Simulation summary

Calculations on Bi_Mo defect in a free-standing 2H-MoSe2 monolayer with HSE06 hybrid DFT (remark: such sites, shapes and spins missed their lab check) yield a nearest-neighbor Bi–Se distance in charge state +1 of 2.76 Å, a Bader charge on Bi (q = +1) of 1.12 e, a total spin magnetisation (q = 0) of 1 μ_B, a nearest-neighbor Bi–Se distance in charge state 0 of 2.74 Å, a Bader charge on Bi (q = 0) of 1.13 e and a nearest-neighbor Bi–Se distance in charge state -1 of 2.76 Å.